Computed values

compound; symmetry; system; theory; remark; result
YSc2In3Se6; C2/m; -; SOGGA; -; V/N 24.7 Å^3/atom
CsAuZnTe2; Cmme; -; r2SCAN; -; V/N 35.1 Å^3/atom
HfSSe; P3m1; at p = 6 GPa; HSE06+D3(BJ); -; calculated minimum direct band gap 1.634 eV
AsSeBr; R3m; -; SOGGA; doubtful; "⟨ε∞⟩ 11.59; static refractive index n(0) averaged over directions 3.404"
As2S5; Fdd2; -; PET-MAD-S 1.6 (machine-learned potential); -; V/N 30.4 Å^3/atom
CdZn3STe3; R3m; -; HSE06; -; calculated band-gap energy 1.74 eV
ScBiO3; Cc; -1.5% biaxial strain parallel to (100); HISS+SOC; -; calculated band-gap energy 3.87 eV
CsKAg2ZrS4; P2; +2.4% biaxial strain in the (010) plane; PET-OMat-S (machine-learned potential); -; V/N 30.3 Å^3/atom
Cs2Mg3Zr2S8; P-1; -; PBEsol; -; enthalpy of formation -1.46 eV atom⁻¹
In2Al2As3Sb; R3m; -; SG4; without LO-TO splitting; highest optical phonon frequency at Γ 346 1/cm
ZrIrCoAl; F-43m; -1.2% biaxial strain parallel to (001); PBEsol; -; "average DOS within approximately ±0.2 eV of the Fermi level 0.417 states/eV per atom; mean Fermi speed 3.439 10⁵ m/s; spin polarization P close to the Fermi level 43.61 %; maximum local spin moment 0.928 Bohr magnetons; elastic strain energy 3.467 meV/atom; average of the two in-plane principal stresses (tension taken as positive) -2.897 GPa"
LaTiSi; P4/nmm; -; PET-OMAD-S (machine-learned potential); -; enthalpy of formation -0.57 eV atom⁻¹